B20 manganese monosilicide [P213], uniaxial [111] strain of -0.8% | DFT-LDA | computed band gap 0.00 eV [expt.: unstrained MnSi (P213): band gap 0 eV (a metal, no gap)]
SnGeO4 [P21/c] | LAK | computed band gap 1.75 eV
Zr2Rh4AlSb [R-3m], +2% biaxial strain in the (0001) plane | GGA-PBEsol | computed band gap 0.00 eV
Mg4SnGeSi2N8 [P1], uniaxial [001] strain of -1% | HSE06+D3(BJ) | computed band gap 4.10 eV
Ag2PbSnS4 [C2/m], uniaxial [100] strain of -1.6% | GGA-PBEsol | computed band gap 0.00 eV
In2Ga3AlAs6 [P1] | r²SCAN | computed band gap 0.69 eV
sodium fluoride [Fm-3m], using the AgF cell parameters | GGA-PBE | computed band gap 5.19 eV [expt.: unstrained NaF (phase not stated): band gap 11.5 eV (single crystal, direct)]
PdMg4 [Ccce] | GGA-PBEsol | computed band gap 0.00 eV
ReGe2 [I4/mmm] | LDA (VWN) | computed band gap 0.00 eV
PbCd4Se5 [Imm2], +1.5% biaxial strain parallel to (010) | r2SCAN+D3(BJ) | computed band gap 1.38 eV
body-centered cubic germanium [Im-3m], at 0.5 gigapascals | GGA-PBE | computed band gap 0.00 eV
α-Bi2SeO5 [Aem2], -4.5% biaxial strain in the (100) plane | DFT-LDA | computed band gap 2.77 eV